crystal & space group & system & theory & remark & result \\
\hline
HfO₂/SiO₂ (both amorphous) between (001)-oriented TiN electrodes with O added at an areal density of 1.7 nm⁻² & - & O atom (bonded to 1 Ti at 2.06 Å, 2 Hf at 2.14 to 2.21 Å and 1 La at 2.48 Å; bonded to the added La; 2.1 Å into the amorphous HfO2 from the electrode's outer plane) at La on Hf's site (2.9 Å into the amorphous HfO2 from the electrode's outer plane) in a stack & r2SCAN ΔSCF & atoms' shifts narrowly missed their lab check; one small model of the interface; includes a wider rearrangement of the stack; the oxide's binding energies are probably too high & O 1s core-electron binding energy (CEBE) from the Fermi level, with one-line calibration to experiment 530.71 eV \\
clean α-Al₂O₃(0001) surface & - & reaction H2S → SH* + H* (dissociative adsorption), 1.37 nm² cell & r2SCAN+rVV10 & - & QTAIM (Bader) charge of the reacting O atom at the transition state -1.63 e; QTAIM (Bader) charge of the reacting Al atom at the transition state 2.55 e; QTAIM (Bader) charge of the reacting S atom at the transition state -0.43 e; QTAIM (Bader) charge of the reacting H atom at the transition state 0.37 e \\
a-InGaZnO (In:Ga:Zn = 2:3:1) & - & O atom (bonded to 3 In and 1 Ga at 1.85 to 2.31 Å), defect-free, quenched sample 1 & HSE06 on r2SCAN geometries & such values missed their lab check; a learned potential made the glass & C_Q (e²qQ/h) of ¹⁷O 2.81 MHz \\
otherwise H-terminated Si(001)-(2×1) & - & reaction Si3H8(g) → SiH(SiH3)2* + H* (dissociative adsorption) at the two atoms of one dimer (bare Ge and bare Ge), 2.36 nm² cell & transition-state theory on HSE06-D3(BJ)//r2SCAN+rVV10 & r2SCAN+rVV10 missed its lab check on barriers & log k (base 10, s⁻¹) referenced to the adsorbed state, T = 800 °C 9.9; log k (base 10, s⁻¹) referenced to the adsorbed state, T = 1000 °C 10.3 \\
second transition state in the aqueous cleavage of the Al-O bond of Al(OH)2(H2O)-OSi(OH)3 (a cluster model of a silicate of Al) by H2O2 (keeping its O-O bond) & - & 3 further explicit waters, etchant at 1 mol/L, a path on which the metal first binds the new group; at this point: H transfer & B3LYP-D4/C-PCM & - & Al–O(leaving group) distance 1.738 Å; modulus of the imaginary frequency ω_i 88 1/cm \\
free-standing (100) slab of cubic (Fm-3m) HfO₂ with 4 cation layers & - & bare & one-shot HSE06 on r2SCAN+rVV10 orbitals and geometries & not checked against measurements & bulk energy of the parent phase with respect to monoclinic P21/c bulk 238.1 meV per cation \\
gas-phase ion-pair formation e⁻ + IrCp(CO)(py) → IrCp(CO)⁻ + pyridine⁺ + e⁻ & - & py: pyridine & B2GP-PLYP-D3(BJ)//ωB97X-D3(BJ) & not checked against measurements & 0 K thermochemical threshold energy 9.45 eV \\
HfO₂ (Pca2₁) doped with Si at 6.25% of the cation sublattice & - & stress-free, one quasi-random Hf30Si2O64 cell & DFT (LDA) & not checked against measurements & cell length a 5.207 Å; b-axis length 4.948 Å; c 4.970 Å \\
vapor-phase conversion of HfI₄ and CH₃ into HfI₃ and CH₃I by an abstraction mechanism & - & - & ωB97X-D3(BJ) & - & net atomic charge of Hf in the first product by Hirshfeld partitioning 0.37 e; C-I distance (new bond, second product) 2.12 Å; Mayer bond index for the C-I bond formed in the second product 1.05; charge on the carbon centre in the second product by Hirshfeld partitioning -0.12 e \\
amorphous In-Ga-Zn oxide (In:Ga:Zn = 2:1:3) & - & O atom (bonded to 3 In and 1 Zn at 1.96 to 2.22 Å), defect-free, quenched sample 1 & r2SCAN with semicore states & such values missed their lab check; a learned potential made the glass & C_Q (e²qQ/h) of ¹⁷O -2.18 MHz \\
coherent interface of C54 TiSi2(001) with O-terminated α-quartz SiO2(0001) & - & matched at 1:1 surface cells, rotated by 0.1°, SiO2 strained by -2.9% and -3.4%, with a the shortest axis and c the longest & DFT-r2SCAN & an idealized interface; the partner is strained, as a thick film wouldn't be & nearest-neighbour Si–O distance across the interface 1.65 Å; shortest Si-Si distance across the interface 2.88 Å; nearest-neighbour Ti–O distance across the interface 1.94 Å; nearest-neighbour Ti–Si distance across the interface 2.91 Å \\
gaseous AlH(vinyl)⁺ & - & singlet, cation of: hydrido(vinyl)aluminium & ωB97X-D3(BJ) & - & Al partial atomic charge (Hirshfeld) 0.99 e; Hirshfeld charge of the monatomic H ligand on the Al center -0.05 e; vinyl ligand charge (Hirshfeld) 0.07 e \\
gaseous Mo(O)Me & - & name: methyloxomolybdenum & ωB97M-V//ωB97X-D3(BJ) & not checked against measurements & IP_vert 7.69 eV; ionization energy (adiabatic) 7.52 eV; EA (vertical) 1.04 eV \\
HfO₂ with the monoclinic P21/c structure and dual cation substitution by Y (3.12%) and Ta (3.12%) & - & stress-free, one quasi-random Hf30YTaO64 cell & DFT-PBEsol & not checked against measurements & relative energy with respect to the ferroelectric Pca2_1 phase -57.5 meV per formula unit \\
Zn-for-B substitution in a suspended h-BN monolayer & - & - & DFT-HSE06 & such sites, shapes and spins missed their lab check & overall spin moment when the charge is +1 2 Bohr magnetons; d_NN(Zn–N), q = +1 1.87 Å; Bader (QTAIM) charge of the Zn atom, q = +1 1.21 e; overall spin moment when the charge is 0 1 Bohr magnetons; d_NN(Zn–N), q = 0 1.82 Å; Bader (QTAIM) charge of the Zn atom, q = 0 1.18 e \\
the gas-phase dissociative electron attachment e⁻ + MeOH → OCH3 + H⁻ & - & parent molecule: methanol & CCSD(T)//ωB97X-D3(BJ) & not checked against measurements & 0 K thermochemical threshold energy 3.72 eV \\
a-SiO₂ with an OH site density of 4.1 sites/nm² & - & reaction O-[C3H9Si]* + Hf(OiPr)4 → O-Hf(OiPr)3* + [C3H9Si]OiPr (Hf(OiPr)4 = tetraisopropoxohafnium) at a full inhibitor layer of (dimethylamino)trimethylsilane (bound by SiMe3(NMe2) + H* → SiC3H9* + C2H7N; 2.8 per nm²), less one molecule per cell,, 1.45 nm² cell, gas at 10 Pa & transition-state theory on optB88-vdW//r2SCAN+rVV10 & not checked against measurements; crowded by its periodic images; from a constrained structure, not a true saddle; one patch of a glass that a learned potential made; the slab has a lower form; the top may be a constrained point on the way into the layer; with estimated vibrations & log10 of the site-normalised net rate (s⁻¹) at 150 °C, parallel reactions not considered 1.4; log10 of the site-normalised net rate (s⁻¹) at 250 °C, parallel reactions not considered 0.1; log10 of the site-normalised net rate (s⁻¹) at 350 °C, parallel reactions not considered -0.7 \\
gaseous Ta(NH2)3 & - & name: triamidotantalum & ωB97M-V without VV10//ωB97X-D3(BJ) & not checked against measurements & static electronic polarizability (α_xx + α_yy + α_zz)/3 13.5 Å3 \\
Cl_i defect in amorphous In-Ga-Zn oxide, cation ratio In:Ga:Zn = 5:1:3 & - & at a site where it rests at charge -1 as a chloride ion, with Cl bonded to Zn at 2.54 Å, Zn at 2.54 Å, Zn at 2.62 Å, In at 2.93 Å, Fermi level at the conduction band minimum, against ½Cl2 & DD-PBE0 & a learned potential made the glass; not checked against measurements; one site in one model & E_f (q = -1) -1.16 eV \\
gas-phase dissociation BH(NMe2)2 → BH(NMe2) + NMe2 & - & - & CCSD(T)//ωB97X-D3(BJ) & not checked against measurements & bond cleavage energy at 0 K 4.82 eV \\
Cu at the coincidence boundary between Ru (0001) and WC-prototype TaN (0001) terminated by N & - & one solute atom per 1.01 nm², matched at 16:13 surface cells, rotated by 13.9°, TaN strained by 2.2% and 2.2% & DFT-PBEsol & not checked against measurements; an idealized interface, with no sites tried inside the TaN & segregation energy at the most stable site, relative to a substitutional site in bulk Ru (negative = favorable segregation) -0.86 eV \\
Ru (ruthenium) & #194 & cleavage along a (0001) plane decorated with B interstitials, 3.95 B per nm² or 1 per 4 primitive cells of the plane, neutral cell, cut between atomic planes 2.13 Å apart & r2SCAN+rVV10 on r2SCAN geometries & not checked against measurements & change in relaxed ideal work of fracture per B atom (energy at the new surface minus that in the bulk, negative if embrittling) -1.18 eV; relative change in relaxed work of separation with respect to the pure crystal -11.5 %; ideal work of separation to form two relaxed surfaces 5.78 J/m^2 \\
wurtzite GaN with Ge on 12.5% of the cation sites and compensating vacancies on 4.17% of the cation sites & - & stress-free, one quasi-random Ga40Ge6N48 cell, single domain & DFT-PBEsol & the same calculation in r2SCAN+rVV10 missed its lab check & piezoelectric strain coefficient d33 2.9 pm/V; piezoelectric strain coefficient d31 -1.4 pm/V; piezoelectric strain coefficient d15 -3.4 pm/V; d33,f (clamped film, along c) 2.23 pm/V \\
YRh2Ge2 & I4/mmm & r2SCAN structure & HSE06 + Boltzmann transport with a constant mean free path & the same calculation in r2SCAN missed its lab check & effective carrier density derived from the magnitude of the averaged Hall coefficient at 295 K 1.99 ×10²² cm⁻³; μ_H/λ at 295 K (mean free path λ in nm) 1.79 cm²/Vs \\
the aqueous oxidation of the Si-Ge bond of SiH2(OH)-Ge(GeH3)3 (a cluster model of SiGe) by peracetic acid & - & 3 further explicit waters, etchant at 1 mol/L, multistep oxidation & ωB97M-V/SMD//B3LYP-D4 & this method missed its lab check & E_el(product complex) − E_el(separated reactants) -498.4 kJ mol⁻¹ \\
the reaction Al(CH3)2* → Al(CH3)* + CH3* on Al/Ni-terminated NiAl(110) precovered with 6.4 CH per nm² & - & 0.94 nm² cell & RPBE//rev-vdW-DF2 & the layer rearranges into a lower form than its reference; the layer has a lower arrangement that the search missed & reverse activation energy relative to the separately adsorbed products 0.17 eV \\
gaseous GeClI & - & name: chloroiodogermylene & binary-encounter-Bethe (BEB) theory on Hartree-Fock orbitals with an ωB97M-V threshold & not checked against measurements & electron-impact total ionization cross section (TICS) at 10 eV 0.108 Å²; electron-impact total ionization cross section (TICS) at 12 eV 1.13 Å²; electron-impact total ionization cross section (TICS) at 15 eV 3.20 Å²; electron-impact total ionization cross section (TICS) at 20 eV 6.29 Å²; electron-impact total ionization cross section (TICS) at 30 eV 9.80 Å²; electron-impact total ionization cross section (TICS) at 50 eV 11.9 Å² \\
a-InGaZnO (In:Ga:Zn = 2:2:1) & - & O atom (bonded to 1 In and 2 Ga; 3.94 Å from the defect) at interstitial H (charge -1; as H on metal; nearest metals Ga at 1.5 Å, Ga at 2.5 Å, In at 2.6 Å, In at 3.0 Å and In at 3.1 Å) & DFT-r2SCAN & such values missed their lab check; a learned potential made the glass; usually not the lowest form at this charge; includes a lasting rearrangement of the glass & C_Q (e²qQ/h) of ¹⁷O 3.15 MHz; η (EFG) 0.69 \\
BP (boron phosphide) & #216 & undissociated screw dislocation, Burgers vector 1/2⟨110⟩, line along ⟨110⟩, lowest core structure found, dipole array with cores 16 Å apart & DFT-r2SCAN & the same calculation in HSE06 missed its lab check & highest occupied level relative to the bulk VBM (bulk band gap 1.42 eV) 0.15 eV; lowest unoccupied state above the bulk valence band maximum, for a bulk band gap of 1.42 eV 1.19 eV \\
diamond cubic Si & Fd-3m & Te on Si's site, charge +1, spin 1/2, about Td symmetry, nucleus: Si with 3 Si at 2.34 Å and 1 Te at 2.65 Å, with the most spin, mean of 4 alike & PBEsol on HSE06 geometries & probably depends on the cell's size; sensitive to the k-mesh & net spin within the atom's Voronoi cell 0.072 electrons \\
Cd_i in CDO (SiCOH), CH3/Si = 2/3 & - & charge 0, mean over cells' lowest sites & DFT-r2SCAN & not checked against measurements; the glass is a bond-switching model & solution energy relative to bulk Cd 1.03 eV; formation energy with μ_Cd set to the energy of an isolated Cd atom -0.04 eV \\
reaction C₂F₅Br(g) + e⁻ → C₂F₅⁻(g) + Br(g) & - & parent molecule: bromopentafluoroethane & PBE0-D3(BJ)//ωB97X-D3(BJ) & not checked against measurements & 0 K thermochemical threshold energy 1.20 eV \\